Formula	Symmetry	Case	Method	Remark	Result	measured
orthorhombic Al2Bi3In2P	Pmm2	-2.4% (010) biaxial strain	DFT (PBEsol)	-	longest Bi–neighbour distance in the first coordination sphere 2.855 Å; ε⊥ (normal to the (010) plane) 2.060 %	-
cubic INa3O	Pm-3m	-2.4% (001) biaxial strain	SevenNet-0 (machine-learned potential)	-	strain energy per atom 5.630 meV per atom; mean in-plane normal stress in the tension-positive convention -1.873 GPa	-
hexagonal tungsten mononitride (WN)	P63mc	-	DFT (r2SCAN)	-	cell length a 2.904 Å; length of lattice vector c 6.441 Å; D_calc 13.97 g/cm^3; average nearest-neighbor distance ⟨dNN⟩ 1.998 Å; minimum first-shell distance around N 1.998 Å; longest N–neighbour distance in the first coordination sphere 2.075 Å	WN (hexagonal, P-6m2): density = 15940 kg/m³
rhombohedral HgIn	R-3m	-2.4% (0001) biaxial strain	PET-OMAD-S (machine-learned potential)	-	softest optical mode frequency at q = 0 (negative if unstable) 61.24 1/cm	-
Mg2Hg4Se3Te3	P3m1	-	DFT (PBE)	-	calculated energy gap 0.00 eV	-
zinc-blende tin monocarbide	F-43m	[110] axis strained uniaxially by -0.8%	BLYP	-	V/N 17.7 Å3/atom	-
hexagonal CInMgTa	P-6m2	-	SevenNet-l3i5 (machine-learned potential)	-	C44 14.11 GPa; ν (Hill average) 0.346; longitudinal sound velocity vl (polycrystalline) 4.155 km/s; transverse sound velocity vt of the polycrystalline aggregate 2.015 km/s; elastic Debye temperature θD 263.4 K	-
rhombohedral Al2CoCu2	R3m	-	SevenNet-l3i5 (machine-learned potential)	-	softest optical mode frequency at q = 0 (negative if unstable) 78.15 1/cm	-
LiCuTi4S8	F-43m	-	DFT (PBE)	-	cell length a 10.08 Å; D_calc 3.363 g/cm^3; average nearest-neighbor distance ⟨dNN⟩ 2.336 Å; minimum first-shell distance around Cu 2.271 Å; longest Cu–neighbour distance in the first coordination sphere 2.271 Å	-
ScInN2	P4/mmm	-	DFT (PBE)	-	compression modulus 178 GPa	-
orthorhombic Mo3PtTe8	Pmm2	-	rVV10	-	softest optical mode frequency at q = 0 (negative if unstable) 20.86 1/cm	-
orthorhombic HfO6PbSr2	Amm2	-	MACE-MPA-0 (machine-learned potential)	without LO-TO splitting	maximum zone-center phonon frequency (no LO-TO splitting) 699 1/cm	-